## LaMnIrSi2 (space group I-4m2)
r²SCAN results
net moment: 0.0 μB per atom

## MgMnSi2O6 (space group C2/c, No. 15)
r2SCAN+U results
net moment: 0.0 μB per atom

## GaSnMoO6 (space group P42nm, No. 102)
r2SCAN+U results
net moment: 0.0 μB per atom

## RbPb2VCl8 (space group P2/m, No. 10)
r2SCAN+U+rVV10 results
net moment: 0.0 μB per atom

## Li4Y3PuSe8 (space group R-3m, No. 166)
r²SCAN results
net moment: 0.0 μB per atom

## YFeIn4 (space group Cmcm)
r²SCAN results
net moment: 0.0 μB per atom

## Na2NiPdF8 (space group Cmmm, No. 65)
r2SCAN+U results
net moment: 0.2 μB per atom

## RbAgCoBr4 (space group P21/m, No. 11)
r2SCAN+U+rVV10 results
net moment: 0.0 μB per atom

## Zr2Co2Au (space group P4/mbm)
r²SCAN results
net moment: 0.0 μB per atom

## Co4PtAl5 (space group P4/mmm, No. 123)
r²SCAN results
net moment: 0.0 μB per atom

## FeTa3S6 (space group P6322, No. 182)
r²SCAN results
net moment: 0.3 μB per atom

## VPd15Zn4 (space group P4/mmm)
r²SCAN results
net moment: 0.0 μB per atom